ScIn₃S₆ (space group P2₁/m, no. 11) / r²SCAN / mean phonon frequency (Sc): 170 cm-1 / mean phonon frequency (In): 114 cm-1 / mean phonon frequency (S): 234 cm-1
NiAs-type MgTe (space group P63/mmc) / r²SCAN+rVV10 / mean phonon frequency (Mg): 183 cm-1 / mean phonon frequency (Te): 98 cm-1
Cs₄Au₂BiSb (space group Amm2, no. 38) / r²SCAN+rVV10 / mean phonon frequency (Cs): 51 cm-1 / mean phonon frequency (Au): 61 cm-1 / mean phonon frequency (Bi): 72 cm-1 / mean phonon frequency (Sb): 102 cm-1
ZrGa (space group I4₁/amd, no. 141) / r²SCAN / mean phonon frequency (Zr): 157 cm-1 / mean phonon frequency (Ga): 179 cm-1